LaRuFeP2 (I-4m2, tetragonal), substitutional lutetium on the lanthanum site, 1 in 5 by PET-MAD-S 1.6 (machine-learned potential) => energy of substitution 1.31 eV
HfTa5C6 (C2/m, monoclinic), substitutional tin on the tantalum site (site 3 of 3), 1 in 15 by DFT (PBEsol) => energy of substitution 5.52 eV
nevskite (bismuth monoselenide), substitutional vanadium on the bismuth site (site 1 of 3), 1 in 18 by PET-OMat-S+D3(BJ) (machine-learned potential) => energy of substitution 0.15 eV
NiCu8Al3 (C2, monoclinic), substitutional lithium on the copper site (site 5 of 5), 1 in 32 by r²SCAN+SOC (remark: doubtful: it includes the strain energy of another functional's geometry) => energy of substitution 0.11 eV
Sr2AuGe3 (Fmmm), Ag substituting for Au, 1 in 4 by r2SCAN meta-GGA => energy of substitution 0.74 eV
CdZn3S4 (P-4m2, tetragonal), substitutional indium on the zinc site (site 1 of 2), 1 in 12 by r²SCAN+D3(BJ)-ATM (remark: doubtful: it includes the strain energy of another functional's geometry) => energy of substitution 1.80 eV
niobium hemicarbide (P-3m1, trigonal), substitutional silver on the niobium site, 1 in 18 by PET-OMAD-S (machine-learned potential) => energy of substitution 3.02 eV
Hf2CrMn3 (R-3m), Fe substituting for Mn, 1 in 12 by r2SCAN meta-GGA (remark: doubtful) => energy of substitution 0.05 eV
Ge (P43212), Br substituting for Ge (site 1 of 2), 1 in 48 by DFT (PBEsol) => energy of substitution 0.92 eV
NiCuSn2 (P-3m1), Al substituting for Sn, 1 in 18 by r2SCAN meta-GGA => energy of substitution -0.02 eV
delta-Al3Ni2 (P-3m1, trigonal), substitutional silicon on the nickel site, 1 in 18 by DFT-LDA (remark: doubtful: it includes the strain energy of another functional's geometry) => energy of substitution 1.66 eV
Mg2Sc2Ir4B (I4/mmm, tetragonal), substitutional tin on the magnesium site, 1 in 8 by GAM (remark: doubtful: it includes the strain energy of another functional's geometry) => energy of substitution -0.03 eV